{"formula": "(111)-oriented polar orthorhombic Hf0.5Zr0.5O2 (space group Pca2_1) between short-circuited (0001)-oriented ruthenium electrodes", "case": "6 cation planes thick, ordered alloy, hcp Ru strained to fit the film, abrupt single-domain model, polarization counted from cubic fluorite, with 1/2 O removed and 1/2 F added for each outermost cation at its top interface, polarized away from the top interface", "xc": "PBEsol on r²SCAN+rVV10 geometries", "remark": "not checked against measurements; includes any change in the interface's reconstruction", "energy change from the stoichiometric interface (relative to O2 and F2 at 0 K, uncorrected) [eV per O replaced]": 0.06}
{"formula": "a shorted capacitor of polar (Pca21) Hf0.5Zr0.5O2 (001) between W(110) electrodes", "case": "8 cation planes thick, ordered alloy, bcc W strained to fit the film, abrupt single-domain model, polarization counted from cubic fluorite, with 1/2 O removed and 1/2 F added for each outermost cation at its top interface, polarized away from the top interface", "xc": "LDA on r²SCAN+rVV10 geometries", "remark": "not checked against measurements; includes any change in the interface's reconstruction", "energy change from the stoichiometric interface (relative to O2 and F2 at 0 K, uncorrected) [eV per O replaced]": 0.71}